First-principles data

[r2SCAN] zinc-blende CdTe (space group F-43m), As on Te's site next to As on Te's site, charge +2: net Bader charge of one tellurium atom located 4.4 Å from the centre of the defect = -0.58 e, net Bader charge of one cadmium atom located 4.8 Å from the centre of the defect = 0.58 e, net Bader charge of one tellurium atom located 5.1 Å from the centre of the defect = -0.60 e, net Bader charge of one tellurium atom located 5.3 Å from the centre of the defect = -0.56 e, net Bader charge of one cadmium atom located 5.7 Å from the centre of the defect = 0.56 e, net Bader charge of one tellurium atom located 5.7 Å from the centre of the defect = -0.59 e
[r2SCAN with semicore states] amorphous indium gallium zinc oxide with an atomic ratio of In:Ga:Zn = 1:3:6, Zn atom (bonded to 5 O at 1.96 to 2.28 Å), defect-free, melt-quenched sample 6 (remark: such values missed their lab check; a learned potential made the glass; the sign means little, as η is near 1): nuclear quadrupole coupling constant C_Q of ⁶⁷Zn = 15.4 MHz
[HSE06] 4H-SiC (space group P63mc), F on C's site next to Ge on Si's site, in its lowest form at each charge (remark: not checked against measurements): ΔE_form at ε_vol = -1.5% (hydrostatic), q = +3, E_F at VBM = 162 meV, ΔE_form at ε_vol = +1.5% (hydrostatic), q = +3, E_F at VBM = -162 meV, change in defect formation energy at -2% biaxial strain in the (001) plane for charge state +3, with the Fermi level at the VBM = 634 meV, change in defect formation energy at +2% biaxial strain in the (001) plane for charge state +3, with the Fermi level at the VBM = -195 meV, ΔE_form (-1% strain, uniaxial stress ∥ [100], q = +3, E_F at VBM, most stable orientation) = 272 meV, ΔE_form (+1% strain, uniaxial stress ∥ [100], q = +3, E_F at VBM, most stable orientation) = 5 meV
[r2SCAN+rVV10] isolated slab with 6 metal-atom layers built from bulk P21/c ZrO2 in the (-111) orientation, 2 substitutional Sc (Zr site, central layers) and 1 V_O per 44 Å² supercell, clean slab (remark: not checked against measurements): E_sol(Sc), bixbyite Sc2O3 consumed, monoclinic ZrO2 released = 0.801 eV per Sc, magnitude of the change in the vacuum-level step ΔE_vac due to doping = 0.12 eV
[r2SCAN+rVV10] freestanding ZrO2 membrane with (011) faces and 8 cation layers, derived from the polar oIII polymorph (Pca2_1), polar c axis, -3% in-plane biaxial strain, unpassivated (remark: not checked against measurements; it may have no barrier to the lower form; only metastable): average Bader charge per cation in cation layer 7 from the P+ surface = 2.66 e, average Bader charge per cation in cation layer 8 from the P+ surface = 2.62 e
[PBEsol on HSE06 geometries] HfZrO4 (space group Pc), N on O's site next to N on O's site, polar orthorhombic phase, Hf and Zr in alternate (001) planes, charge -1, spin 1/2, on the O site with 2 Hf and 1 Zr at a mean 2.11 Å and the O site with 2 Hf and 2 Zr at a mean 2.19 Å, about C1 symmetry, nucleus: Hf with 1 N at 2.10 Å and 6 O at 2.11 to 2.25 Å, 2.1 Å from the atom with the most spin (remark: this charge is never the stable one; the isotropic part lacks core polarization): ¹⁷⁷Hf Fermi contact hyperfine interaction = -21.2 MHz, ¹⁷⁷Hf dipolar HFC A_dip (A∥ = A_iso + 2A_dip) = 0.54 MHz
[rev-vdW-DF2] scission of surface-bound (CH3)2NNH2 into surface-bound N(CH3)2 and NH2 on Ru(0001) predosed with Cl to 5.9 atoms/nm², A = 1.02 nm²: TS bond distance of the cleaving N–N bond = 2.04 Å, TS imaginary mode frequency with a frozen slab (absolute value) = 254 cm^-1, q_Bader(ads) at the TS = -0.08 e, ZPVE correction to the forward barrier height = -0.08 eV
[r2SCAN] In substituted at the Ru position in non-crystalline Ru50Zr50, averaged over sites (remark: not checked against measurements; a learned potential made the glass; sites were chosen for an easy hop of the host's atom): barrier to jump into a neighbouring Ru vacancy = 0.83 eV
[B3LYP-D4/C-PCM] transition state 1 of F⁻-driven Si-N bond cleavage in Si(NH2)3-NH2 (cluster model of Si3N4) in water, no further explicit waters, etchant at 1 mol/L, associative path; at this point: Si-F forms: Si–N(leaving group) distance = 1.744 Å, magnitude of the imaginary frequency ν‡ = 178 cm^-1, Si-F distance (forming bond) = 2.355 Å, attack angle relative to the bond to the leaving group = 79 degrees
[rev-vdW-DF2//r2SCAN+rVV10] α-Al2O3(0001) slab with a fluorinated surface holding 10.2 F per nm², ligand transfer F* + TiCl4 → Cl* + TiFCl3, which hands Cl to a top Al atom (originally bonded to 2 O and 2 F), cell area 1.37 nm² (remark: r2SCAN+rVV10 missed its lab check on barriers; a higher saddle may lie on the way; a lower path may exist; a more strongly bound state lies off this path; the starting site has a lower form): largest cumulative energy rise from any state to a later one on the reaction and desorption pathway = 0.70 eV
[PBE0-D3(BJ)/SMD//B3LYP-D4 with 12 explicit outer waters] the aqueous equilibrium [Co(H2O)6]²⁺ + C6H6NO6³⁻ ⇌ [Co(C6H6NO6)(H2O)2]⁻ + 4 H2O, ligand, in any protonation state: nitrilotriacetate (remark: the same calculation in ωB97M-V/SMD missed its lab check; the method's mean absolute error on like measurements is 3.3 log units): lg K for complex formation at 25 °C = 20.3
[ωB97M-V//ωB97X-D3(BJ)] the product complex of the gas-phase protolysis Sc(N(CH3)2)3 + HI → Sc(N(CH3)2)2I + HN(CH3)2, singlet (remark: not checked against measurements): H_rel (298 K, separated reactants as zero) = -259.6 kJ/mol